Simulation summary

Formula & Symmetry & System & Functional & Remark & Result \\
\hline
the aqueous cleavage of the Si-Si bond of SiH3-SiH3 (a cluster model of silicon) by HF2⁻ & - & 3 further explicit waters, etchant at 1 mol/L, associative path & ωB97M-V/C-PCM//B3LYP-D4 & this method missed its lab check; in ωB97M-V/SMD it lies below a neighboring minimum, so is no barrier from that side & Gibbs free energy change from the separate reactants to transition state 3 (forming the Si–F bond and transferring H) at 25 °C 89.8 kJ/mol; G(TS4) − G(separated reactants) at 25 °C (TS4 involving 2 H transfers) 87.4 kJ/mol \\
bare TiN(100) & - & reaction [CH3O]* + Ru(EtCp)(dmpd) → dmpd* + [CH3O]Ru(EtCp) (Ru(EtCp)(dmpd) = (2,4-dimethylpentadienyl)(ethylcyclopentadienyl)ruthenium) at a full inhibitor layer of trimethoxy(propyl)silane (bound by Si(nPr)(OMe)3 → SiC5H13O2* + CH3O*; 1.7 per nm²), less one molecule per cell,, 1.78 nm² cell & optB88-vdW//r2SCAN+rVV10 & not checked against measurements; from a constrained structure, not a true saddle; its electronic state is in doubt & transition-state level, with the zero of energy at the separated reactants 1.10 eV; activation barrier from the adsorbed state 2.29 eV \\
an isolated pair of neutral Br and Sn atoms & - & lowest electronic state found, spin-unrestricted & scalar-relativistic r2SCAN & - & net number of unpaired spins at a separation of 0.3 Å 3; net number of unpaired spins at a separation of 0.35 Å 1; net number of unpaired spins at a separation of 0.4 Å 1; net number of unpaired spins at a separation of 0.5 Å 3; net number of unpaired spins at a separation of 0.6 Å 1; net number of unpaired spins at a separation of 0.7 Å 3 \\
4H-silicon carbide & - & copper atom occupying a silicon lattice site, lowest-energy configuration for each charge state & DFT-r2SCAN & not checked against measurements & ε(-1/-2) − Ev 1.71 eV; pressure coefficient of the (-1/-2) charge transition level with respect to the valence band edge 5 meV/GPa; pressure coefficient of the (-1/-2) transition level relative to the conduction band, as depth below the CBM -3 meV/GPa \\
gaseous GeMe3(NSi2H6) & - & NSi2H6: disilylamido & PBE0-D3(BJ) & - & dipole moment 1.96 D; HOMO level -7.09 eV; calculated H-L gap 6.73 eV; zero-point vibrational energy (ZPVE) 438.0 kJ/mol; molar entropy under standard conditions of pressure, 298 K 485 J/(mol K); ω of the strongest IR band (harmonic) 946 1/cm \\
SiO2/Si0.75Ge0.25(110) strained to Si & - & O atom (bonded to 2 Si at 1.58 to 1.66 Å with an angle of 136°; 1.6 Å from the defect's centre; 1.8 Å into the amorphous SiO2 from the interface) at a Si dangling bond (backed by two O and one Si) (charge +1; 1.0 Å into the amorphous SiO2 from the interface) in a stack & DFT-HSE06 & one small model of the interface & IAO-derived net atomic charge q(O) in the ground state -0.87 e \\
transfer of one N(CH3)2 group from adsorbed Ta(N(CH3)2)3 to the Al-terminated Al3Ta(110) surface to leave adsorbed Ta(N(CH3)2)2 & - & - & rev-vdW-DF2 & this method puts whole depositions too far uphill & ΔE_rxn (species adsorbed separately) -0.16 eV \\
Si(110) with a monolayer of H (one on each outermost Si atom) & - & etch step (*Si)(*SiH)2SiH + HF(g) + H2O(g) → (*Si)(*SiH)SiHF + *SiH2 + H2O(g) (HF breaking the Si-Si chain bond, with H2O as the proton's relay), periodic slab with a lateral area of 1.25 nm² & HSE06-D3(BJ)//r2SCAN+rVV10 with a ωB97M-V cluster correction & not checked against measurements & energy of co-adsorption of both molecules prior to reaction (exothermic negative) -0.64 eV; overall reaction energy (isolated reactants to isolated products) -0.31 eV; energy of the adsorbed products relative to the separated reactants -0.48 eV; desorption energy of the gas-phase product 0.17 eV \\
gas-phase reaction Zr(tBu)4 → Zr(tBu)3 + tBu & - & - & ωB97M-V//PBE0-D3(BJ) & not checked against measurements & BDE_298 261.1 kJ/mol; ΔG_rxn at 298 K and 1 bar 192 kJ/mol; ΔG_rxn at 500 K and 1 bar 145 kJ/mol; ΔG_rxn at 700 K and 1 bar 100 kJ/mol \\
CoSi (cobalt monosilicide) & P2_13, #198 & free-standing (100) slab, 0.44 nm thick,, at 300 K, transport along the less conducting in-plane <100> axis, 8 atomic layers thick, two Co/Si surfaces each cut 0.87 Å above the adjacent Co/Si layer & RPBE on rescaled r2SCAN geometries & not checked against measurements; the relaxation wasn't fully converged; functionals differ widely on its moments; a lower magnetic state may have been missed & G_ball/W (ΔEF = -0.2 eV) 3.23 G₀/nm; G_ball/W (ΔEF = -0.1 eV) 2.34 G₀/nm; G_ball/W (ΔEF = +0.1 eV) 2.16 G₀/nm; G_ball/W (ΔEF = +0.2 eV) 4.06 G₀/nm \\
gas-phase AlH3(PH3) fragmenting into AlH2(PH3) and atomic hydrogen & - & - & r2SCAN-D4//ωB97X-D3(BJ) & not checked against measurements & D_0 3.36 eV \\
a-Al2O3 with an OH site density of 7.2 sites/nm² & - & reaction C4H11O3Si* + H* → C4H10 + H2O3Si* at a full inhibitor layer of butyltrihydroxysilane (bound by Si(nBu)(OH)3 + OH* → SiC4H11O3* + H2O; 3.6 per nm²), lateral cell area: 1.11 nm² & HSE06-D3(BJ)//r2SCAN+rVV10 & r2SCAN+rVV10 missed its lab check on layers' densities and losses; a higher saddle may lie on the way; one patch of a glass that a learned potential made; the slab has a lower form & activation energy barrier 2.13 eV \\
InGaZnO4 (amorphous) & - & In atom (neighbours O at 2.05, 2.10, 2.17, 2.19 and 2.21 Å; nearest metal Ga at 2.97 Å; 2.49 Å from the defect) at an O vacancy (charge +1; the missing O was bonded to 3 In and 1 Zn; nearest metals In at 1.8 Å, Zn at 1.9 Å, In at 2.5 Å, In at 2.6 Å and Ga at 3.5 Å) & LAK on r2SCAN geometries & not checked against measurements; a learned potential made the glass; the isotropic part lacks core polarization; this form is never the stable one in HSE06 & a_iso(¹¹⁵In) -29.2 MHz; ¹¹⁵In hyperfine coupling tensor principal component (smallest in magnitude) -26.7 MHz; ¹¹⁵In hyperfine coupling tensor principal component (intermediate in magnitude) -30.2 MHz; ¹¹⁵In hyperfine interaction along the principal axis of strongest coupling -30.8 MHz \\
(100)-oriented freestanding β-Ga2O3 (C2/m) film 6 cation layers thick & - & hkl relative to a 12.2 Å × 3.0 Å × 5.8 Å cell, unpassivated & one-shot HSE06 on r2SCAN+rVV10 orbitals and geometries & not checked against measurements & surface energy per unit area (mean of both faces) 0.54 J/m2; energy relative to the bulk β (C2/m) phase 98.9 meV per cation \\
uncovered (111) face of CoSi2 with a terminal silicon–cobalt–silicon trilayer & - & surface Co atom (bonded to 7 Si, and to 2 C of the adsorbate; 0.6 Å below the adsorbate-free surface's top heavy atom) beside intact adsorbed C2H2, 0.91 nm⁻² coverage & PBEsol ΔSCF on r2SCAN+rVV10 geometries & its lab check passed, but had no case like this; its calibration, in a metal, may not carry over & binding energy Eb of the cobalt 2p3/2 level with respect to the Fermi energy after calibration to one experimental line 778.57 eV \\
a free-standing (101) film of 8 cation layers cut from polar orthorhombic (Pca21) HfO2 & - & polar axis c, at +3% biaxial strain, bare & r2SCAN+rVV10 & not checked against measurements; it may have no barrier to the lower form; only metastable & effective CN in cation plane 7, counted from the surface toward which the polarization points 5.6; effective CN in cation plane 8, counted from the surface toward which the polarization points 4.6 \\